We ran r²SCAN on monoclinic IrMg$_2$Ge$_2$ in C2/m and found that its Ir 5d electron count per atom (filled states) is 8.4, its occupied Ir 5d band center relative to the Fermi level is -3.04 eV, its Ge 4s electron count per atom (filled states) is 1.6, its occupied Ge 4s band center relative to the Fermi level is -9.02 eV, its Ge 4p electron count per atom (filled states) is 3.3 and its occupied Ge 4p band center relative to the Fermi level is -3.56 eV.
We ran r²SCAN on monoclinic Zn$_2$AuLa$_2$ in C2/m and found that its La 5d electron count per atom (filled states) is 2.5, its occupied La 5d band center relative to the Fermi level is -1.80 eV, its La 4f electron count per atom (filled states) is 0.2, its occupied La 4f band center relative to the Fermi level is -1.46 eV, its Au 5d electron count per atom (filled states) is 9.6 and its occupied Au 5d band center relative to the Fermi level is -4.99 eV.
When cubic PtSr$_4$ in Pm-3m is calculated with r²SCAN, the Pt 5d electron count per atom (filled states) is 9.6 and the occupied Pt 5d band center relative to the Fermi level is -2.83 eV.
We ran r²SCAN on monoclinic CsTmP$_4$O$_{12}$·6H$_2$O in C2/c and found that its P 3p electron count per atom (filled states) is 1.1, its occupied P 3p band center relative to the valence band maximum is -5.41 eV, its O 2p electron count per atom (filled states) is 5.0 and its occupied O 2p band center relative to the valence band maximum is -2.68 eV.
When monoclinic NaSbCO$_7$S in P2$_1$ is calculated with r²SCAN, the Sb 5s electron count per atom (filled states) is 1.7, the occupied Sb 5s band center relative to the valence band maximum is -5.97 eV, the Sb 5p electron count per atom (filled states) is 1.5, the occupied Sb 5p band center relative to the valence band maximum is -3.95 eV, the C 2p electron count per atom (filled states) is 1.4 and the occupied C 2p band center relative to the valence band maximum is -5.56 eV.
We ran r²SCAN on tetragonal Ti$_5$SiSb$_2$ in I4/mcm and found that its Sb 5p electron count per atom (filled states) is 3.8 and its occupied Sb 5p band center relative to the Fermi level is -3.89 eV.
When tetragonal AgLi$_2$AsO$_4$ in I-42m is calculated with r²SCAN, the Ag 4d electron count per atom (filled states) is 9.9, the occupied Ag 4d band center relative to the valence band maximum is -1.66 eV, the As 4s electron count per atom (filled states) is 0.5, the occupied As 4s band center relative to the valence band maximum is -9.25 eV, the As 4p electron count per atom (filled states) is 1.2 and the occupied As 4p band center relative to the valence band maximum is -5.78 eV.
We ran r²SCAN on Sc3Pd7 in C2/m and found that its Sc 3d electron count per atom (filled states) is 1.7, its occupied Sc 3d band center relative to the Fermi level is -2.76 eV, its Pd 4d electron count per atom (filled states) is 9.3 and its occupied Pd 4d band center relative to the Fermi level is -3.13 eV.
When hexagonal Co$_{12}$Hf$_2$Si$_7$ in P-6 is calculated with r²SCAN, the Hf 5d electron count per atom (filled states) is 3.1, the occupied Hf 5d band center relative to the Fermi level is -2.95 eV, the Co 3d electron count per atom (filled states) is 8.0, the occupied Co 3d band center relative to the Fermi level is -2.03 eV, the Si 3p electron count per atom (filled states) is 3.0 and the occupied Si 3p band center relative to the Fermi level is -4.21 eV.
When hexagonal AlBaSi in P6$_3$/mmc is calculated with r²SCAN, the Ba 5p electron count per atom (filled states) is 6.0, the occupied Ba 5p band center relative to the Fermi level is -13.75 eV, the Al 3p electron count per atom (filled states) is 2.5, the occupied Al 3p band center relative to the Fermi level is -3.00 eV, the Si 3p electron count per atom (filled states) is 3.5 and the occupied Si 3p band center relative to the Fermi level is -2.66 eV.
When orthorhombic Rb$_5$(HF$_2$)F$_4$·2H$_2$O in Pccn is calculated with r²SCAN, the Rb 4p electron count per atom (filled states) is 6.0, the occupied Rb 4p band center relative to the valence band maximum is -7.58 eV, the O 2p electron count per atom (filled states) is 5.1, the occupied O 2p band center relative to the valence band maximum is -2.03 eV, the H 1s electron count per atom (filled states) is 0.3 and the occupied H 1s band center relative to the valence band maximum is -5.52 eV.
We ran r2SCAN+rVV10 on triclinic C$_8$H$_9$NOS in P-1 and found that its N 2p electron count per atom (filled states) is 3.6, its occupied N 2p band center relative to the valence band maximum is -6.00 eV, its S 3p electron count per atom (filled states) is 4.4 and its occupied S 3p band center relative to the valence band maximum is -1.22 eV.
When monoclinic Li$_2$HPO$_3$·H$_2$O in P2$_1$/c is calculated with r2SCAN+rVV10, the H 1s electron count per atom (filled states) is 0.6, the occupied H 1s band center relative to the valence band maximum is -4.62 eV, the P 3p electron count per atom (filled states) is 1.5, the occupied P 3p band center relative to the valence band maximum is -4.66 eV, the O 2p electron count per atom (filled states) is 5.1 and the occupied O 2p band center relative to the valence band maximum is -2.29 eV.
We ran r²SCAN on potassium zinc germanide (K₁₄ZnGe₁₆) in Pmn2₁ and found that its K 3p electron count per atom (filled states) is 6.0, its occupied K 3p band center relative to the valence band maximum is -14.81 eV, its Zn 3d electron count per atom (filled states) is 10, its occupied Zn 3d band center relative to the valence band maximum is -7.24 eV, its Ge 4s electron count per atom (filled states) is 1.6 and its occupied Ge 4s band center relative to the valence band maximum is -7.04 eV.
When La7ZnCl12 in R-3 is calculated with r2SCAN+rVV10, the La 5d electron count per atom (filled states) is 1.9, the occupied La 5d band center relative to the valence band maximum is -2.91 eV, the La 4f electron count per atom (filled states) is 0.2, the occupied La 4f band center relative to the valence band maximum is -2.84 eV, the Zn 3d electron count per atom (filled states) is 9.9 and the occupied Zn 3d band center relative to the valence band maximum is -6.73 eV.
We ran r²SCAN on tetragonal NiU$_6$ in I4/mcm and found that its U 6d electron count per atom (filled states) is 2.6, its occupied U 6d band center relative to the Fermi level is -2.29 eV, its U 5f electron count per atom (filled states) is 3.0, its occupied U 5f band center relative to the Fermi level is -0.99 eV, its Ni 3d electron count per atom (filled states) is 8.6 and its occupied Ni 3d band center relative to the Fermi level is -2.82 eV.
We ran r²SCAN on Li3PtIn3O8 in R-3m and found that its Pt 5d electron count per atom (filled states) is 7.6, its occupied Pt 5d band center relative to the valence band maximum is -3.16 eV, its In 5s electron count per atom (filled states) is 0.6, its occupied In 5s band center relative to the valence band maximum is -5.02 eV, its In 5p electron count per atom (filled states) is 0.7 and its occupied In 5p band center relative to the valence band maximum is -3.68 eV.
When orthorhombic ReAcLi$_2$N$_4$ in Pmn2$_1$ is calculated with r²SCAN, the N 2p electron count per atom (filled states) is 4.1 and the occupied N 2p band center relative to the valence band maximum is -2.19 eV.
We ran r²SCAN on triclinic InAg$_3$Cu in P-1 and found that its Cu 3d electron count per atom (filled states) is 9.8, its occupied Cu 3d band center relative to the Fermi level is -2.76 eV, its Ag 4d electron count per atom (filled states) is 9.8, its occupied Ag 4d band center relative to the Fermi level is -5.10 eV, its In 5s electron count per atom (filled states) is 1.3 and its occupied In 5s band center relative to the Fermi level is -6.11 eV.
We ran r²SCAN on orthorhombic Al$_7$Au$_2$Y$_3$ in Cmmm and found that its Y 4d electron count per atom (filled states) is 2.2, its occupied Y 4d band center relative to the Fermi level is -2.19 eV, its Au 5d electron count per atom (filled states) is 9.5, its occupied Au 5d band center relative to the Fermi level is -6.04 eV, its Al 3p electron count per atom (filled states) is 2.3 and its occupied Al 3p band center relative to the Fermi level is -3.06 eV.
When Sc3PtGe3 in C2/m is calculated with r²SCAN, the Ge 4p electron count per atom (filled states) is 3.1 and the occupied Ge 4p band center relative to the Fermi level is -3.30 eV.
When rhombohedral Al$_3$TlK$_2$F$_{12}$ in R-3m is calculated with r²SCAN, the K 3p electron count per atom (filled states) is 6.0, the occupied K 3p band center relative to the valence band maximum is -11.69 eV, the Tl 6s electron count per atom (filled states) is 1.8, the occupied Tl 6s band center relative to the valence band maximum is -1.51 eV, the Tl 6p electron count per atom (filled states) is 0.4 and the occupied Tl 6p band center relative to the valence band maximum is -3.66 eV.
When NiRu3Sb8 in P2/m is calculated with r²SCAN, the Sb 5p electron count per atom (filled states) is 3.2 and the occupied Sb 5p band center relative to the Fermi level is -3.55 eV.
When orthorhombic InCdRb$_2$Br$_5$ in Cmc2$_1$ is calculated with r2SCAN+rVV10, the In 5p electron count per atom (filled states) is 0.9, the Br 4p electron count per atom (filled states) is 5.6 and the occupied Br 4p band center relative to the valence band maximum is -2.36 eV.